Calculated properties

At the r2SCAN on HSE06 geometries level, the La–Al complex (La$_{\mathrm{Zr}}$–Al$_{\mathrm{Zr}}$) in monoclinic ZrO$_2$ (charge -1, spin 1/2, about C1 symmetry, nucleus: Zr with 7 O at 2.03 to 2.36 Å, 2.15 Å from the atom with the most spin) (remark: this charge is never the stable one; the isotropic part lacks core polarization; in a test radical the isotropic part was over 25% off the all-electron value) shows a Zr-91 spin-dipolar hyperfine constant A$_{dip}$ (A∥ = A$_{iso}$ + 2A_dip) of -0.58 MHz.